Calculated properties

DFT (PBEsol) run on RbCo2P2 (I4/mmm), on the lattice of CsCo2P2 finished: mean density of states in a window of roughly ±0.2 eV centred on EF = 0.480 states/eV per atom
HSE06 hybrid DFT run on Al1 Nb1 Pt1 Ru1 (I-4m2) finished: mean density of states in a window of roughly ±0.2 eV centred on EF = 0.138 states/eV per atom, polycrystalline shear modulus in the Voigt-Reuss-Hill approximation = 86.59 GPa, E_VRH = 232.2 GPa, C11 = 304.6 GPa, C12 = 233.8 GPa, C13 = 178.5 GPa
DFT (PBEsol) run on Ca1 Zn3 (Pm-3m) finished: mean density of states in a window of roughly ±0.2 eV centred on EF = 0.523 states/eV per atom, average electron speed at the Fermi level = 7.725 10⁵ m/s, ħω_p (directional average) = 7.713 eV, product of resistivity and electron mean free path, averaged over directions = 7.807 10⁻¹⁶ Ω m²
HSE06 hybrid DFT run on VPt3 (Pm-3m), +2% uniaxial strain along [111] finished: mean density of states in a window of roughly ±0.2 eV centred on EF = 0.471 states/eV per atom, spin polarisation in the vicinity of the Fermi level = 48.98 %, highest spin moment of any atom = 1.936 μB, E_strained − E_unstrained = 6.203 meV atom⁻¹, uniaxial stress σ (positive in tension) = 6.682 GPa; vs observed: unstrained VPt3 (phase not stated): ordered moment = 1 μB (for V, 1.7 K, atomically ordered)
DFT (PBEsol) run on Pd2 Sc1 Ti1 (P4/mmm) finished: mean density of states in a window of roughly ±0.2 eV centred on EF = 1.204 states/eV per atom, average electron speed at the Fermi level = 3.307 10⁵ m/s, ħω_p (directional average) = 5.313 eV, Drude ħω_p (ab-plane component) = 5.490 eV, free-carrier plasma energy in the c direction = 4.940 eV, product of resistivity and electron mean free path, averaged over directions = 6.976 10⁻¹⁶ Ω m²
DFT-LDA run on Bi1 Zr2 (I4/mmm) finished: mean density of states in a window of roughly ±0.2 eV centred on EF = 0.839 states/eV per atom
r2SCAN meta-GGA run on BaEu4La (P4/mmm) finished: mean density of states in a window of roughly ±0.2 eV centred on EF = 1.394 states/eV per atom, spin polarisation in the vicinity of the Fermi level = 34.61 %, highest spin moment of any atom = 7.489 μB
r2SCAN meta-GGA run on body-centered cubic K, biaxially strained by +2% in the (001) plane, cell otherwise fixed finished: mean density of states in a window of roughly ±0.2 eV centred on EF = 0.721 states/eV per atom, average electron speed at the Fermi level = 8.849 10⁵ m/s, ħω_p (directional average) = 4.175 eV, Drude ħω_p (ab-plane component) = 4.178 eV, free-carrier plasma energy in the c direction = 4.169 eV, product of resistivity and electron mean free path, averaged over directions = 23.55 10⁻¹⁶ Ω m²; vs observed: unstrained K (Im-3m): plasma energy = 3.9 eV, plasma energy = 3.84 eV (300 K, extrapolated from infrared, Drude fit from infrared)
r²SCAN+SOC run on Cu1 Nb1 Ni6 (Cmmm), 4 GPa finished: mean density of states in a window of roughly ±0.2 eV centred on EF = 1.008 states/eV per atom
DFT (PBEsol) run on Au1 Ir2 (Fd-3m) finished: mean density of states in a window of roughly ±0.2 eV centred on EF = 1.823 states/eV per atom, spin polarisation in the vicinity of the Fermi level = -6.48 %, highest spin moment of any atom = 0.176 μB, ħω_p (directional average) = 4.076 eV, product of resistivity and electron mean free path, averaged over directions = 8.239 10⁻¹⁶ Ω m²
r2SCAN meta-GGA run on Co1 Ge1 Mg1 (P4/nmm), -0.75% biaxial strain parallel to (001) finished: mean density of states in a window of roughly ±0.2 eV centred on EF = 0.449 states/eV per atom, E_strained − E_unstrained = 0.961 meV atom⁻¹, average in-plane stress (σxx + σyy)/2 (tensile > 0) = -1.613 GPa
AM05 run on Cr1 Nb5 (Cmmm) finished: mean density of states in a window of roughly ±0.2 eV centred on EF = 1.255 states/eV per atom
rSCAN run on Cu1 Sn3 Sr1 (I4mm) finished: mean density of states in a window of roughly ±0.2 eV centred on EF = 0.267 states/eV per atom
HSE06 hybrid DFT run on Ni1 Pb1 Zr2 (P2_1/m), using the Zr2NiGe cell parameters finished: mean density of states in a window of roughly ±0.2 eV centred on EF = 0.635 states/eV per atom
r2SCAN meta-GGA run on C2 S1 Se1 Ti4 (P-6m2) finished: mean density of states in a window of roughly ±0.2 eV centred on EF = 0.277 states/eV per atom
MS1 run on Ag1 Au1 Cu2 Si4 Sr2 (C222) finished: mean density of states in a window of roughly ±0.2 eV centred on EF = 0.297 states/eV per atom